Crystal & Space group & Theory & Shear modulus G [GPa] & Modulus of elasticity in tension [GPa] \\
\hline
Ta9W & P4/mmm, tetragonal & r2SCAN meta-GGA & 66 & 179 \\